Calculated properties

Crystal; Space group; System; measured; Method; Remark; Result
InCuSe2; R3m; (11-20) surface plane, 8.2 Å thick film; -; DFT-PBEsol; -; surface energy 0.35 J/m²
Ga4TeSe2S; P3m1; S_{i}× defect, 32 atoms per supercell, pure elements as reference; -; PBEsol+D3(BJ); doubtful: it includes the strain energy of another functional's geometry; formation energy 0.06 eV
MoTiTe4; P-6m2; Bi_{Mo} defect, substituted fraction x = 1/4; -; PET-OMat-S (machine-learned potential); doubtful: it includes the strain energy of another functional's geometry; substitution energy 2.43 eV
HfGeO4; C2/m; -; -; DFT-r2SCAN; doubtful: it includes the strain energy of another functional's geometry; formation energy -2.70 eV per atom
NiAs-type ZrTe; P63/mmc; (11-20) surface, 5.6 Å film; -; DFT-PBE; -; work function 3.70 eV
SnNiSb2; R3m; (11-20) surface plane, 8.4 Å thick film; -; DFT-PBEsol; -; density of states within about 0.2 eV of the Fermi level 0.604 states/eV per atom
In4PAs2Sb; P3m1; -; -; DFT-PBE; -; calculated gap between filled and empty levels 0.000 eV
VCoSi; Pnma; (100) surface, 11.8 Å film; -; MS2; doubtful: it includes the strain energy of another functional's geometry; surface energy 3.44 J/m²
murashkoite (FeP); -; (100) surface plane, 5.1 Å thick film; -; DFT-PBEsol; not the ground state; surface energy 2.81 J/m²
PbGeSi14; P-42m; Va_{Si}× defect (site 3 of 5), calculated in a cell of 32 atoms; -; DFT-PBEsol; -; "mean outward shift of the defect site's first shell of neighbours -0.329 Å; largest shift of a host atom 0.562 Å"
NiAs; -; (11-20)-oriented slab, roughly 7 Å in thickness, outermost Ni sites occupied by Mn; -; DFT-PBEsol; -; work function 4.78 eV
hexagonal Y2O2S; P-3m1; (11-20) surface, 7.6 Å film; bulk Y2O2S (P-3m1): band gap 4.7 eV; HSE06@PBE; -; calculated band gap 3.73 eV